First-principles data

EuTiO3 (Pm-3m) by rev-vdW-DF2 → Eu spin moment 6.61 μ_B
EuIr2Si2 (I4/mmm) by PBE0 → Eu spin moment 6.85 μ_B
Eu₃In₂P₄ (No. 58) by r²SCAN+D4 → Eu spin moment 6.81 μ_B
KEuGeS4 (P21) by vdW-DF-cx → Eu spin moment 6.39 μ_B
EuCdGeSe₄ (No. 40) by optB86b-vdW → Eu spin moment 6.75 μ_B
EuF3 (Pnma) by r2SCAN meta-GGA → Eu spin moment 5.91 μ_B
Eu₃S₄ (No. 220) by HSE06+D3 → Eu spin moment 6.36 μ_B
KEuPSe₄ (No. 11) by r²SCAN+rVV10 → Eu spin moment 6.83 μ_B
EuCdGeS₄ (No. 40) by DFT (PBEsol) → Eu spin moment 6.70 μ_B
LiEuPSe4 (Ama2) by r²SCAN0 → Eu spin moment 6.94 μ_B
rock-salt EuTe (Fm-3m) by optB86b-vdW → Eu spin moment 6.82 μ_B; vs measured: ordered moment = 6.94 μB (NaCl type, for Eu, extrapolated to 0 K)
EuB₆ (No. 221) by DFT (PBE) → Eu spin moment 6.67 μ_B